Computed values

At the r2SCAN+U+rVV10 level, FeGaCl₅ in C2/c shows a me* (DOS) of 6.6 m_0, a NC (300 K) of 4.3e+20 cm⁻³, an energy distance to the next-lowest conduction band with the same spin orientation of 0.08 eV, a valence-band hole effective mass of 17 m_0, a valence-band density-of-states effective mass of 16 m_0 and a hole effective density of states (Nv) at 300 K of 1.6e+21 cm⁻³.
At the r2SCAN+rVV10 shifted to the HSE06 gap level, KPbSb in P6₃mc shows a real part of the refractive index at 589 nm with the electric field perpendicular to c of 4.85 and a c-axis refractive index at 589 nm of 2.91.
According to DFT-r2SCAN, BaPdIn in Pbcm has an average Bader charge of Ba of 1.14 e, an average Bader charge of Pd of -1.04 e and an average Bader charge of In of -0.10 e.
At the DFT-r2SCAN level, Li₄Ca₃Cr₂N₆ in C2/m shows a ΔHf of -0.9 eV/atom.
At the r2SCAN+rVV10 level, TiSnS₃ in Pnma shows a 3d orbital population per Ti atom (occupied states) of 2.6, an occupied Ti 3d band center relative to the valence band maximum of -3.27 eV, a 5s orbital population per Sn atom (occupied states) of 1.8, an occupied Sn 5s band center relative to the valence band maximum of -5.46 eV, a 5p orbital population per Sn atom (occupied states) of 1.7 and a 3p orbital population per S atom (occupied states) of 4.6.
According to r2SCAN+rVV10, Cs2TcICl5 in I4mm has an effective mass of conduction electrons within the a–b plane of 7.1 m_0.
According to r2SCAN+U, MnV₂SbO₈ in Cmmm has a magnetization M of 0.5 μB/atom.
According to DFT-r2SCAN, La₄Ni₃Zn in Pmm2 has an electric field gradient Vzz at Zn of 5.36 ×10²¹ V/m², an EFG asymmetry parameter η at the Zn site of 0.68, a size of the Zn NMR quadrupolar coupling CQ of 15.8 MHz and a highest-frequency Zn NQR line of 4.41 MHz.
At the r2SCAN with spin–orbit coupling level, FrCaAlF₆ in Imma shows a hole-band spin splitting of 0.00 meV, a valence-band spin-splitting coefficient α of 0.00 eV Å, a conduction band spin-splitting energy of 0.00 meV and a spin-splitting coefficient αCB of 0.00 eV Å.
According to r2SCAN+U, SrCo3O6 in C2/m has an average Bader charge of Sr of 1.69 e, an average Bader charge of Co of 1.55 e and an average Bader charge of O of -1.06 e.
At the DFT-r2SCAN level, LuTi₂Ga₄ in I4/mmm shows a density of states at the Fermi level of 0.49 per eV per atom.
According to DFT-r2SCAN, Sc₄MgRh₂Pd in R3̄m has an optical dielectric constant (real part, 633 nm) of -0.32 and an imaginary part of the dielectric function at 633 nm of 11.
According to DFT-r2SCAN, Zr₃CoGa₅ in P6̄2m has a plasma frequency of 3.16 eV, an rms electron group velocity at EF of 4.24 ×10⁵ m/s, a ρ0λ product of 21.2 ×10⁻¹⁶ Ω m², a smallest principal plasma frequency of 2.92 eV, a plasma frequency along the direction where it is highest of 3.60 eV and a ρ0λ along the best axis of 14.9 ×10⁻¹⁶ Ω m².
At the r2SCAN+rVV10 level, BaIr in P6₃/mmc shows an electric field gradient Vzz at Ba of -4.58 ×10²¹ V/m², an EFG asymmetry parameter η at the Ba site of 0.00, a size of the Ba NMR quadrupolar coupling CQ of 26.1 MHz and a highest-frequency Ba NQR line of 13.1 MHz.
According to DFT-r2SCAN, Mg₆PdSb₂ in P6̄2m has a color coordinate L* of 76, an a* value of 1, a CIELAB b* of 1 and a CIELAB chroma C* of 2.
According to DFT-r2SCAN, ErRh₄B₄ (erbium rhodium boride) in I4₁/acd has a ΔHf of -0.6 eV/atom.